Calculations on Au$_3$In$_4$Sn$_2$ (P3m1) with r²SCAN yield a mean density of states in a window of roughly ±0.4 eV centred on E$_F$ of 0.329 states/eV per atom.
With HSE12s, we obtain for Ti$_6$CuGa$_2$ (P-62m) a mean density of states in a window of roughly ±0.4 eV centred on E$_F$ of 0.775 states/eV per atom.
With r²SCAN, we obtain for Co5Pt3Pd2 (P4/mmm) a mean density of states in a window of roughly ±0.4 eV centred on E$_F$ of 0.854 states/eV per atom, a near-E$_F$ spin polarization of -66.88 % and a maximum local spin moment of 2.116 μB.
With GGA-PBEsol, we obtain for TiTaNb3 (P-1) a mean density of states in a window of roughly ±0.4 eV centred on E$_F$ of 1.416 states/eV per atom.
With EV93, we obtain for vanadium at the W position (site 2 of 3) in monoclinic ReW3S2Se6 (Pm) (1 in 6) a mean density of states in a window of roughly ±0.4 eV centred on E$_F$ of 0.292 states/eV per atom.
Calculations on Sr$_2$ScPd$_7$P$_3$ (I-4m2) with HSE yield a mean density of states in a window of roughly ±0.4 eV centred on E$_F$ of 0.317 states/eV per atom.
With HSEsol, we obtain for palladium-site silver (site 3 of 3) in Pd$_5$Zn$_6$ (C2/m) (1/15 substitution) a mean density of states in a window of roughly ±0.4 eV centred on E$_F$ of 0.249 states/eV per atom.
Calculations on a neutral Co vacancy (next to 6 Al, 6 Co and 2 Nb) in NbCo6Al5 (Cmmm) (36-atom cell) with r²SCAN yield a mean density of states in a window of roughly ±0.4 eV centred on E$_F$ of 0.416 states/eV per atom, a near-E$_F$ spin polarization of 34.91 %, a cell spin magnetic moment of 6.52 μB and a maximum local spin moment of 0.744 μB.
With GGA-PBEsol, we obtain for oxygen-site chlorine (site 3 of 3) in LiRuPb$_2$O$_6$ (P2$_1$/c) (1/24 substitution) a mean density of states in a window of roughly ±0.4 eV centred on E$_F$ of 0.372 states/eV per atom, a near-E$_F$ spin polarization of 12.89 %, a cell spin magnetic moment of 4.084 μB and a maximum local spin moment of 0.704 μB.
With GGA-PBEsol, we obtain for a neutral Ni vacancy in Fe4Co3Ni (R-3m) (32-atom cell) a mean density of states in a window of roughly ±0.4 eV centred on E$_F$ of 0.921 states/eV per atom, a near-E$_F$ spin polarization of -65.73 %, a cell spin magnetic moment of 66.3 μB and a maximum local spin moment of 2.796 μB.
With HSE, we obtain for a neutral xenon interstitial defect in Sr$_4$AuZn$_3$ (Pmm2) (32-site supercell) a mean density of states in a window of roughly ±0.4 eV centred on E$_F$ of 0.631 states/eV per atom.
With r²SCAN, we obtain for N substituting for O in Ti3SiO (Cmcm) (1 in 6) a mean density of states in a window of roughly ±0.4 eV centred on E$_F$ of 0.472 states/eV per atom.
With DFT-LDA, we obtain for a neutral Se vacancy (site 4 of 6) in Pt4SSe6Te (Cm) (24-atom cell) a mean density of states in a window of roughly ±0.4 eV centred on E$_F$ of 0.311 states/eV per atom.
Calculations on Hf$_4$AlGe$_7$ (C2) with GGA-PBEsol yield a mean density of states in a window of roughly ±0.4 eV centred on E$_F$ of 0.224 states/eV per atom.
Calculations on PtAu$_3$ (Pmm2) with vdW-DF-cx yield a mean density of states in a window of roughly ±0.4 eV centred on E$_F$ of 0.460 states/eV per atom.
Calculations on Zr$_4$PtAg (P4/mmm) with GGA-PBEsol yield a mean density of states in a window of roughly ±0.4 eV centred on E$_F$ of 0.645 states/eV per atom.